Simulation summary

formula	space group	functional	density [g/cc]	energy above the convex hull of competing phases [meV atom⁻¹]	atomisation energy per atom [eV per atom]
calcium lead chloride Ca$_{2}$PbCl$_{6}$	P-6, no. 174	r2SCAN	3.94	52	3.88